DFT results

Compound, Space group, Case, Theory, Remark, Magnetic moment [μB/atom]
CoCuPd₈, Cmmm, under 9 GPa pressure, r²SCAN, -, 0.45
TiCo2Pt, P4/mmm, -2.25% biaxial strain in the (001) plane, r²SCAN, doubtful, 0.47
AgCoP, F4̄3m, -, SCAN+rVV10, -, 0.54
Li₂ReCl₆, R3̄, -, rVV10, -, 0.33
HfMn2Pt9, P-3m1, -, GGA-PBEsol, -, 0.71
Y₂MnZnC, P4/mmm, -, HSE, doubtful: it relaxed to a cell whose proportions differ from the given one's by over 8%, 0.69
IrCoNi₂Si₂, P4mm, same cell size and shape as IrPdNi₂Si₂, LDA, -, 0.12
LiMn₃S₄F₂, P3̄m1, -, MS-B86bl, -, 1.20